Computed values

[MS-PBEl] Mn5Cr3Co4Ge4 (P-43m) (remark: doubtful: it includes the strain energy of another functional's geometry): ΔH_mix relative to Cr2CoGe (F-43m) and Mn2CoGe (F-43m) = -72.11 meV per atom